formula & symmetry & system & method & total spin moment per cell [μ_B] & maximum local spin moment [μ_B] \\
\hline
trigonal CsGeO$_6$I & P312, no. 149 & neutral interstitial lithium atom, 27-atom cell & SCAN+rVV10 & 1 & 0.152 \\